HSE06 (relaxed in HSE06) gives fluorine substituting for oxygen in amorphous InGaZnO4 with a low density of 4.75 g/cm³ (parent site O, CN = 3: Ga (1.82 Å), In (2.07 Å), In (2.17 Å)) (remark: a learned potential made the glass; not checked against measurements; one site in one model) a reaction energy for filling the oxygen vacancy with ½F2 (charge state 0 → +1, Fermi level at the CBM, negative if favorable) of -3.77 eV and a reaction energy for filling the oxygen vacancy with ½F2 (charge state +2 → +1, Fermi level at the CBM, negative if favorable) of -5.80 eV.